With rev-vdW-DF2, we obtain for Nb in place of one Si atom 4.4 Å below the Co/Si-terminated CoSi(100) surface a Nb height above the topmost atoms of the clean surface of -4.31 Å, an off-site displacement of Nb of 0.13 Å, a distance between Nb and the closest Co atom of 2.43 Å, a distance between Nb and the closest Si atom of 2.71 Å, a Bader charge on Nb of 1.11 e and a maximum host-atom displacement of 0.27 Å.
With rev-vdW-DF2, we obtain for Nb in place of one Mo atom in the top plane of the Mo(110) surface a Nb height above the topmost atoms of the clean surface of 0.13 Å, an off-site displacement of Nb of 0.13 Å, a distance between Nb and the closest Mo atom of 2.75 Å, a Bader charge on Nb of 0.44 e and a maximum host-atom displacement of 0.03 Å.
Calculations on Nb in place of one Ni atom 0.7 Å below the Si-terminated NiSi2(111) surface with rev-vdW-DF2 yield a Nb height above the topmost atoms of the clean surface of -0.33 Å, an off-site displacement of Nb of 0.39 Å, a distance between Nb and the closest Si atom of 2.56 Å, a Bader charge on Nb of 0.75 e and a maximum host-atom displacement of 0.49 Å.